Calculated properties

NbSe2 (P6_3mc, #186) / r2SCAN+rVV10 / ⟨V_Bader⟩(Nb): 13.9 Å^3 / ⟨V_Bader⟩(Se): 26.6 Å^3
VI3 (C2/c, #15) / r2SCAN+U+rVV10 / ⟨V_Bader⟩(V): 11.4 Å^3 / ⟨V_Bader⟩(I): 44.1 Å^3
Zr3Ir2PdZn2Al (Amm2, #38) / DFT-r2SCAN / ⟨V_Bader⟩(Zr): 13.6 Å^3 / ⟨V_Bader⟩(Ir): 25.9 Å^3 / ⟨V_Bader⟩(Pd): 23.2 Å^3 / ⟨V_Bader⟩(Zn): 14.9 Å^3 / ⟨V_Bader⟩(Al): 8.7 Å^3
CaAgAu4In2 (R-3m, #166) / DFT-r2SCAN / ⟨V_Bader⟩(Ca): 13.4 Å^3 / ⟨V_Bader⟩(Ag): 16.3 Å^3 / ⟨V_Bader⟩(Au): 24.4 Å^3 / ⟨V_Bader⟩(In): 18.5 Å^3
Ag5Au3 (I-4m2, #119) / DFT-r2SCAN / ⟨V_Bader⟩(Ag): 16.2 Å^3 / ⟨V_Bader⟩(Au): 19.3 Å^3
Ba2Mn3(SeO3)6 (P2_1/c, #14) / r2SCAN+U / ⟨V_Bader⟩(Ba): 24.1 Å^3 / ⟨V_Bader⟩(Mn): 9.1 Å^3 / ⟨V_Bader⟩(Se): 15.9 Å^3 / ⟨V_Bader⟩(O): 15.1 Å^3
RbLaGeSe4 (P2_1, #4) / r2SCAN+rVV10 / ⟨V_Bader⟩(Rb): 29.1 Å^3 / ⟨V_Bader⟩(La): 22.1 Å^3 / ⟨V_Bader⟩(Ge): 14.8 Å^3 / ⟨V_Bader⟩(Se): 36.9 Å^3
Ag7NbS6 (P1, #1) / DFT-r2SCAN / ⟨V_Bader⟩(Ag): 19.5 Å^3 / ⟨V_Bader⟩(Nb): 13.4 Å^3 / ⟨V_Bader⟩(S): 24.9 Å^3
Ru3Se8 (R-3, #148) / DFT-r2SCAN / ⟨V_Bader⟩(Ru): 15.4 Å^3 / ⟨V_Bader⟩(Se): 21.4 Å^3
Sc6IrAg5 (Cmmm) / DFT-r2SCAN / ⟨V_Bader⟩(Sc): 11.6 Å^3 / ⟨V_Bader⟩(Ir): 30.6 Å^3 / ⟨V_Bader⟩(Ag): 26.3 Å^3
Y2Au3Ga2 (C2/m, #12) / DFT-r2SCAN / ⟨V_Bader⟩(Y): 15.8 Å^3 / ⟨V_Bader⟩(Au): 24.3 Å^3 / ⟨V_Bader⟩(Ga): 17.8 Å^3
Li2CoSnO4 (C2, #5) / r2SCAN+U / ⟨V_Bader⟩(Li): 3.0 Å^3 / ⟨V_Bader⟩(Co): 9.1 Å^3 / ⟨V_Bader⟩(Sn): 9.6 Å^3 / ⟨V_Bader⟩(O): 13.3 Å^3
Ca2MgAu2In3 (Cm, #8) / DFT-r2SCAN / ⟨V_Bader⟩(Ca): 15.0 Å^3 / ⟨V_Bader⟩(Mg): 8.2 Å^3 / ⟨V_Bader⟩(Au): 32.8 Å^3 / ⟨V_Bader⟩(In): 28.3 Å^3
NaMnInBr4 (P2_1/m, #11) / r2SCAN+U+rVV10 / ⟨V_Bader⟩(Na): 10.4 Å^3 / ⟨V_Bader⟩(Mn): 14.2 Å^3 / ⟨V_Bader⟩(In): 31.0 Å^3 / ⟨V_Bader⟩(Br): 39.9 Å^3
Cu3MgNi4O12 (Im-3, #204) / r2SCAN+U / ⟨V_Bader⟩(Cu): 8.5 Å^3 / ⟨V_Bader⟩(Mg): 5.5 Å^3 / ⟨V_Bader⟩(Ni): 6.9 Å^3 / ⟨V_Bader⟩(O): 10.1 Å^3
La2Ni2Ge (C2/c, #15) / DFT-r2SCAN / ⟨V_Bader⟩(La): 21.8 Å^3 / ⟨V_Bader⟩(Ni): 17.1 Å^3 / ⟨V_Bader⟩(Ge): 23.1 Å^3
RbLiHg2Cl6 (R-3) / r2SCAN+rVV10 / ⟨V_Bader⟩(Rb): 28.1 Å^3 / ⟨V_Bader⟩(Li): 3.7 Å^3 / ⟨V_Bader⟩(Hg): 19.5 Å^3 / ⟨V_Bader⟩(Cl): 30.6 Å^3
CsTlSiTeSe2 (C2/m) / r2SCAN+rVV10 / ⟨V_Bader⟩(Cs): 38.5 Å^3 / ⟨V_Bader⟩(Tl): 34.3 Å^3 / ⟨V_Bader⟩(Si): 11.5 Å^3 / ⟨V_Bader⟩(Te): 42.6 Å^3 / ⟨V_Bader⟩(Se): 40.5 Å^3
C13H13ClCuN2O3 (P-1) / r2SCAN+rVV10 / ⟨V_Bader⟩(N): 11.9 Å^3 / ⟨V_Bader⟩(H): 6.1 Å^3 / ⟨V_Bader⟩(Cu): 10.8 Å^3 / ⟨V_Bader⟩(C): 9.5 Å^3 / ⟨V_Bader⟩(O): 15.4 Å^3 / ⟨V_Bader⟩(Cl): 31.3 Å^3
Ti(SeO3)2 (R3, #146) / r2SCAN+rVV10 / ⟨V_Bader⟩(Ti): 7.0 Å^3 / ⟨V_Bader⟩(Se): 15.5 Å^3 / ⟨V_Bader⟩(O): 14.5 Å^3
CuMgMn3O8 (C2/m, #12) / r2SCAN+U / ⟨V_Bader⟩(Cu): 9.9 Å^3 / ⟨V_Bader⟩(Mg): 4.5 Å^3 / ⟨V_Bader⟩(Mn): 6.8 Å^3 / ⟨V_Bader⟩(O): 13.5 Å^3
Y2Fe3Rh2B4 (Fmmm) / DFT-r2SCAN / ⟨V_Bader⟩(Y): 13.9 Å^3 / ⟨V_Bader⟩(Fe): 11.8 Å^3 / ⟨V_Bader⟩(Rh): 16.2 Å^3 / ⟨V_Bader⟩(B): 9.9 Å^3
SrMn4S8 (R-3m) / DFT-r2SCAN / ⟨V_Bader⟩(Sr): 21.1 Å^3 / ⟨V_Bader⟩(Mn): 9.4 Å^3 / ⟨V_Bader⟩(S): 27.6 Å^3
Ca2Ni3Ge2 (Pmma) / DFT-r2SCAN / ⟨V_Bader⟩(Ca): 14.4 Å^3 / ⟨V_Bader⟩(Ni): 15.4 Å^3 / ⟨V_Bader⟩(Ge): 24.8 Å^3
MnAs2Se4 (C2/m, #12) / r2SCAN+rVV10 / ⟨V_Bader⟩(Mn): 12.2 Å^3 / ⟨V_Bader⟩(As): 19.5 Å^3 / ⟨V_Bader⟩(Se): 28.7 Å^3
LuBiRu2O7 (Imma, #74) / DFT-r2SCAN / ⟨V_Bader⟩(Lu): 11.8 Å^3 / ⟨V_Bader⟩(Bi): 16.2 Å^3 / ⟨V_Bader⟩(Ru): 11.1 Å^3 / ⟨V_Bader⟩(O): 11.8 Å^3
Li4Cr3Ti5O16 (Cm, #8) / r2SCAN+U / ⟨V_Bader⟩(Li): 2.9 Å^3 / ⟨V_Bader⟩(Cr): 7.7 Å^3 / ⟨V_Bader⟩(Ti): 7.1 Å^3 / ⟨V_Bader⟩(O): 13.1 Å^3
Mn3RuS6 (R-3, #148) / DFT-r2SCAN / ⟨V_Bader⟩(Mn): 9.7 Å^3 / ⟨V_Bader⟩(Ru): 13.7 Å^3 / ⟨V_Bader⟩(S): 21.5 Å^3
Na4Ga3Si3O12Br (P-43n, #218) / DFT-r2SCAN / ⟨V_Bader⟩(Na): 9.4 Å^3 / ⟨V_Bader⟩(Ga): 9.0 Å^3 / ⟨V_Bader⟩(Si): 2.8 Å^3 / ⟨V_Bader⟩(O): 19.1 Å^3 / ⟨V_Bader⟩(Br): 54.2 Å^3
Ca4Mg3In2 (P-3m1) / DFT-r2SCAN / ⟨V_Bader⟩(Ca): 17.0 Å^3 / ⟨V_Bader⟩(Mg): 29.1 Å^3 / ⟨V_Bader⟩(In): 53.8 Å^3
Ca2ScNi3As4 (P-4m2, #115) / DFT-r2SCAN / ⟨V_Bader⟩(Ca): 13.6 Å^3 / ⟨V_Bader⟩(Sc): 11.3 Å^3 / ⟨V_Bader⟩(Ni): 15.1 Å^3 / ⟨V_Bader⟩(As): 23.4 Å^3
HfPt2Zn (Pmmn, #59) / DFT-r2SCAN / ⟨V_Bader⟩(Hf): 12.0 Å^3 / ⟨V_Bader⟩(Pt): 20.1 Å^3 / ⟨V_Bader⟩(Zn): 11.7 Å^3